Computed values

crystal	system	theory	remark	result
freestanding AlN thin film with (0001) orientation and 3 cation layers derived from the wurtzite structure (P63mc)	2×2 periodicity, ion pairs adsorbed at 3 per 33 Å², OH⁻ on the positive side and H⁺ on the negative side	r2SCAN+rVV10	not checked against measurements	average M–N_3c bond length on the negative polar face 1.81 Å; ⟨q_Bader⟩ of N bound to 3 cations at the P− face -2.36 e; mean bond distance to the cations for 3-coordinate NH on the negatively polarised face 1.90 Å; average Bader charge qB of NH bridging 3 cations on the negatively polarised face -1.63 e
freestanding GaN thin film with (0001) orientation and 2 cation layers derived from the wurtzite structure (P63mc)	2×2 cell, with 1 × (N³⁻ added on the positive face and N³⁻ taken off on the negative face) per 35 Å² cell, faces named by its polarization as cut	r2SCAN+rVV10	not checked against measurements; the film left that phase as it relaxed, and what it became depends on the search; the phase may yet survive in DFT	mean cation–N bond length for 3-coordinate N on the positively polarized surface 1.93 Å; mean Bader charge qB of μ_3-N at the surface on the positive side of the polarization -1.32 e; mean cation–N bond length for 4-coordinate N on the positively polarized surface 1.98 Å; mean Bader charge qB of μ_4-N at the surface on the positive side of the polarization -1.50 e